Computed values

According to r2SCAN, Al₄ScY₅ [P4/mmm] has a hyperbolic window width of 0.00 eV and a mean imaginary part of the interband dielectric function from 800 to 2500 nm of 25.
At the r2SCAN level, Ti3Ru4In [R-3m] shows a shear modulus of elasticity of 96.7 GPa, an elastic modulus of 253 GPa, a negative ratio of transverse to axial strain of 0.31, a ρ of 9.24 g cm⁻³, a bulk modulus under hydrostatic loading of 217 GPa and an elastic anisotropy (universal index) of 0.08.
According to r²SCAN with spin–orbit coupling, K2Tl2CdCl6 [C2/m] has a hole-band spin splitting of 0.00 meV, a valence-band spin-splitting strength α_v of 0.00 eV Å, a conduction band spin-splitting energy of 0.00 meV and a k-linear conduction-band spin-splitting coefficient of 0.00 eV Å.
According to r2SCAN, GaZn₂Pt₄Ti [P4/mmm] has a CIELAB lightness L* of 76, an a* of 1, a color parameter b* of -3 and a CIELAB chroma C* of 3.